DFT results

delafossite AuAlO2 [R-3m]
functional: PBEsol
lattice parameter a: 2.898 Å
c: 18.26 Å

VWN2 [Pmm2]
functional: PBEsol
lattice parameter a: 2.745 Å
b-axis lattice constant: 2.801 Å
c: 4.824 Å

Ga2AlAs3 [Cm]
functional: PBEsol
lattice parameter a: 6.966 Å
b-axis lattice constant: 12.07 Å
c: 6.966 Å
density: 4.706 g/cc
average nearest-neighbor distance ⟨dNN⟩: 2.461 Å
conventional-cell β: 109.5 °

2H-vanadium disulfide [P6_3/mmc]
functional: PBE+D3(BJ)
lattice parameter a: 3.143 Å
c: 11.57 Å
density: 3.859 g/cc
average nearest-neighbor distance ⟨dNN⟩: 2.345 Å
mean interlayer d-spacing: 5.786 Å

NiCoSi4 [R-3m]
functional: PBE
lattice parameter a: 3.803 Å
c: 18.67 Å
density: 4.899 g/cc
average nearest-neighbor distance ⟨dNN⟩: 2.311 Å
minimum nearest-neighbour distance: 2.295 Å

Al3S4 [I4_1/amd], Pb dopant on an Al site (PbAl) (6-fold site), 1/12 substitution
functional: PBEsol
lattice parameter a: 7.227 Å
c: 10.02 Å
average bond length at the dopant site (6 nearest neighbors): 2.769 Å
lattice volume change on a per-atom basis: 4.724 %

NbW3S8 [P-6m2], Se dopant on a S site (SeS) (site 3 of 4), 1/24 substitution
functional: PBE+D3(BJ)
lattice parameter a: 3.193 Å
c: 24.15 Å
average bond length at the dopant site (3 nearest neighbors): 2.537 Å
lattice volume change on a per-atom basis: 0.623 %

manganese sulfide [Fm-3m]
functional: PBEsol
remark: not the ground state
lattice parameter a: 4.950 Å
lab value: a = 5.224 Å (face-centred cubic)

MgAu2PbSn2 [R3m], Ge dopant on a Sn site (GeSn) (3-fold site), 25% Ge doping
functional: PBEsol
lattice parameter a: 4.540 Å
c: 23.89 Å
average bond length at the dopant site (3 nearest neighbors): 2.743 Å
lattice volume change on a per-atom basis: -2.351 %

WSeTe [P6_3mc], at a (0001) biaxial strain of -1.5%
functional: PBE+D3(BJ)
lattice parameter a: 3.336 Å
c: 13.32 Å

HfTaSe4 [P-3m1]
functional: r2SCAN+D3(BJ)
lattice parameter a: 3.620 Å
c: 12.43 Å

MnZnSe2 [R3m], Cr dopant on a Mn site (CrMn) (site 2 of 2), 12.5% Cr doping
functional: PBE
lattice parameter a: 4.078 Å
c: 40.42 Å
average bond length at the dopant site (4 nearest neighbors): 2.511 Å
lattice volume change on a per-atom basis: -1.878 %